1. Sc6As2PSb3 in C2/m: r2SCAN+SOC atomic volume 22.5 A^3/atom